Calculated properties

Task: estimate the PBEsol result for the open ledge with line direction [11-2] on the (111)-oriented surface of Cu (Fm-3m) (unreconstructed monolayer-high step modeled by a (354) vicinal slab with 10.1 Å terraces, site-averaged over Cu having 9 neighbors within a radius of 3.03 Å).
Answer: outward relaxation perpendicular to the vicinal surface relative to the bulk-terminated position -0.01 Å, mean bond-length relaxation (d − d_bulk)/d_bulk -0.5 % and occupied d-band center relative to the Fermi level -2.59 eV

Task: estimate the r2SCAN result for the (110) surface of NiAl (Pm-3m) (16.2 Å slab, relaxed in the 1×1 cell, cut between atomic planes 2.02 Å apart, with Ni and Al outermost on both sides, for the outermost Al atom).
Answer: outward displacement from the ideal bulk position 0.08 Å, magnitude of the lateral shift from the unrelaxed bulk position 0.00 Å, partial charge from Bader analysis 1.45 e and minimum Al-Ni distance 2.483 Å

Task: estimate the r2SCAN result for the Ru (10-11) surface (P63/mmc) (outermost Ru atom of a relaxed 1×1 slab, thickness 16.4 Å, interlayer spacing 1.71 Å at the cleavage plane).
Answer: outward displacement from the ideal bulk position -0.10 Å, magnitude of the lateral shift from the unrelaxed bulk position 0.01 Å, partial charge from Bader analysis -0.05 e and nearest-neighbour Ru-Ru distance 2.521 Å

Task: estimate the r2SCAN result for the RuAl (310) surface (Pm-3m) (Ru site 0.75 Å under the highest surface atom, optimized 1×1 slab, 16.0 Å thick, cut between layers with spacing d = 0.94 Å, Ru + Al termination at both top and bottom) (remark: r2SCAN probably overstates the clean faces' magnetism).
Answer: outward displacement from the ideal bulk position 0.04 Å, magnitude of the lateral shift from the unrelaxed bulk position 0.21 Å, partial charge from Bader analysis -1.58 e, minimum Ru-Al distance 2.495 Å and atomic magnetic moment 0.66 μB

Task: estimate the PBEsol result for the step along [010] on the (100) surface of TiN (Fm-3m) (unreconstructed, one layer high, from the vicinal (501) surface with terraces 10.5 Å wide, for the Ti atom with 4 neighbours within 2.53 Å).
Answer: outward relaxation perpendicular to the vicinal surface relative to the bulk-terminated position -0.11 Å, mean bond-length relaxation (d − d_bulk)/d_bulk -3.6 % and occupied d-band center relative to the Fermi level -3.28 eV

Q: What does PBEsol give for the type-B ledge (close-packed, with a triangular microfacet as its riser) on the (111)-oriented surface of Ir (Fm-3m) (Ir atom coordinated by 9 atoms within 3.25 Å, non-reconstructed (331) vicinal with single-height steps separating terraces of width 5.5 Å)?
A: The outward relaxation perpendicular to the vicinal surface relative to the bulk-terminated position is -0.07 Å, the mean bond-length relaxation (d − d_bulk)/d_bulk is -1.6 % and the occupied d-band center relative to the Fermi level is -3.38 eV.

Task: estimate the r2SCAN result for the Mo (111) surface (Im-3m) (surface relaxed with 1×1 periodicity, 15.5 Å slab terminated at a 0.91 Å interplanar gap, Mo lying 1.42 Å inward of the highest surface atom).
Answer: outward displacement from the ideal bulk position 0.13 Å, magnitude of the lateral shift from the unrelaxed bulk position 0.00 Å, partial charge from Bader analysis 0.15 e and nearest-neighbour Mo-Mo distance 2.669 Å

Task: estimate the r2SCAN result for the WSi2 (112) surface (I4/mmm) (C11b structure, 15.7 Å slab, Si-terminated on both sides, cleaved at the 0.67 Å interlayer spacing, relaxed in a 1×1 cell, Si atom 1.49 Å below the topmost atom).
Answer: outward displacement from the ideal bulk position -0.07 Å, magnitude of the lateral shift from the unrelaxed bulk position 0.01 Å, partial charge from Bader analysis -0.25 e and nearest-neighbour Si-Si distance 2.332 Å

Task: estimate the PBEsol result for the type-B ledge (close-packed, with a triangular microfacet as its riser) on the (111)-oriented surface of NiSi2 (fluorite structure, unreconstructed, terrace ending in a whole Si-Ni-Si layer, one layer high, from the vicinal (553) surface with terraces 14.3 Å wide, third lowest-energy edge termination in PBEsol at midway chemical potentials, whose least coordinated atom is Si with 4 neighbours, with 1 more Si atom per period than the crystal and its terraces would have, for the Ni atom with 6 neighbours within 2.80 Å).
Answer: outward relaxation perpendicular to the vicinal surface relative to the bulk-terminated position -0.16 Å, mean bond-length relaxation (d − d_bulk)/d_bulk -2.0 % and occupied d-band center relative to the Fermi level -2.93 eV